Computed values

When Rb4CrO(CO3)2(HCO3) (Pm) is calculated with r2SCAN+U, the V/N is 15 Å³ per atom.